Computed values

crystal & case & theory & remark & bare-substrate work function [eV] \\
\hline
bare WC(0001), ending in W & ordered monolayer of the amine C4H11N (R-NH2 → RNH2*, R = butyl), 4.55 × 10¹⁴ molecules/cm², 1 per cell & optB88-vdW on rev-vdW-DF2 geometries & not checked against measurements; noisy by about 0.05 eV & 5.07 \\
bare (111)-oriented platinum surface & ordered monolayer of the carboxylic acid C19H38O2 (R-COOH → RCOO* + ½ H2, R = octadecyl), 4.28 × 10¹⁴ molecules/cm², 2 per cell & optB88-vdW on rev-vdW-DF2 geometries & not checked against measurements; noisy by about 0.05 eV & 5.98 \\
bare (111)-oriented aluminum surface & ordered monolayer of the phosphonic acid C12H27O3P (R-PO(OH)2 → RPO3H* + ½ H2, R = dodecyl), 4.84 × 10¹⁴ molecules/cm², 1 per cell & optB88-vdW on rev-vdW-DF2 geometries & not checked against measurements; noisy by about 0.05 eV & 4.26 \\
bare (111)-oriented iridium surface & ordered monolayer of the alcohol C4H10O (R-OH → RO* + ½ H2, R = butyl), 3.93 × 10¹⁴ molecules/cm², 1 per cell & optB88-vdW on rev-vdW-DF2 geometries & not checked against measurements; noisy by about 0.05 eV & 5.77 \\
bare Ni(111) & ordered monolayer of the phosphonic acid C18H39O3P (R-PO(OH)2 → RPO3* + H2, R = octadecyl), 3.85 molecules per nm², 1 per cell & optB88-vdW on rev-vdW-DF2 geometries & not checked against measurements; noisy by about 0.05 eV & 5.39 \\
clean NiAl(110) surface & ordered monolayer of the sulfonic acid C18H38O3S (R-SO3H → RSO3* + ½ H2, R = octadecyl), 4.33 × 10¹⁴ molecules/cm², 1 per cell & optB88-vdW on rev-vdW-DF2 geometries & not checked against measurements; noisy by about 0.05 eV & 4.91 \\
bare (0001)-oriented ruthenium surface & ordered monolayer of the thiol C6HF5S (R-SH → RS* + ½ H2, R = pentafluorophenyl), 2.65 × 10¹⁴ molecules/cm², 1 per cell & BEEF-vdW on rev-vdW-DF2 geometries & not checked against measurements & 5.24 \\
bare (111)-oriented rhodium surface & ordered monolayer of the carboxylic acid C9H18O2 (R-COOH → RCOO* + ½ H2, R = octyl), 4.02 × 10¹⁴ molecules/cm², 1 per cell & optB88-vdW on rev-vdW-DF2 geometries & not checked against measurements; noisy by about 0.05 eV & 5.45 \\
bare (111)-oriented palladium surface & ordered monolayer of the carboxylic acid C19H38O2 (R-COOH → RCOO* + ½ H2, R = octadecyl), 4.36 × 10¹⁴ molecules/cm², 2 per cell & optB88-vdW on rev-vdW-DF2 geometries & not checked against measurements; r2SCAN+rVV10's magnetism here may be an artefact; noisy by about 0.05 eV & 5.58 \\
bare (110)-oriented tungsten surface & ordered monolayer of the phosphonic acid C6H2F5O3P (R-PO(OH)2 → RPO3H* + ½ H2, R = pentafluorophenyl), 3.54 × 10¹⁴ molecules/cm², 2 per cell & optB88-vdW on rev-vdW-DF2 geometries & not checked against measurements; noisy by about 0.05 eV & 5.06 \\
clean RuAl(110) surface & ordered monolayer of the phosphonic acid C4H11O3P (R-PO(OH)2 → RPO3* + H2, R = butyl), 3.99 × 10¹⁴ molecules/cm², 1 per cell & optB88-vdW on rev-vdW-DF2 geometries & not checked against measurements; r2SCAN+rVV10's magnetism here may be an artefact; noisy by about 0.05 eV & 4.92 \\
clean RuO$_{2}$(110) surface & ordered monolayer of the amine C18H39N (R-NH2 → RNH2*, R = octadecyl), 2.55 × 10¹⁴ molecules/cm², 1 per cell & rev-vdW-DF2 & not checked against measurements; r2SCAN+rVV10's magnetism here may be an artefact & 5.67 \\
bare Ta(110) & ordered monolayer of the alcohol C12H26O (R-OH → RO* + ½ H2, R = dodecyl), 4.35 molecules per nm², 1 per cell & optB88-vdW on rev-vdW-DF2 geometries & not checked against measurements; noisy by about 0.05 eV & 4.99 \\
bare (111)-oriented gold surface & ordered monolayer of the sulfonic acid C12H26O3S (R-SO3H → RSO3* + ½ H2, R = dodecyl), 3.92 × 10¹⁴ molecules/cm², 2 per cell & optB88-vdW on rev-vdW-DF2 geometries & not checked against measurements; noisy by about 0.05 eV; without the herringbone reconstruction & 5.51 \\
tetragonal W$_{2}$N of β-Mo$_{2}$N type, bare (001) surface & ordered monolayer of the carboxylic acid C5H10O2 (R-COOH → RCOO* + ½ H2, R = butyl), 3.64 × 10¹⁴ molecules/cm², 2 per cell & r2SCAN+rVV10 on rev-vdW-DF2 geometries & not checked against measurements & 3.92 \\
bare (110)-oriented copper surface & ordered monolayer of the carboxylic acid C7H6O2 (R-COOH → RCOO* + ½ H2, R = phenyl), 3.19 × 10¹⁴ molecules/cm², 2 per cell & optB88-vdW on rev-vdW-DF2 geometries & not checked against measurements; noisy by about 0.05 eV & 4.76 \\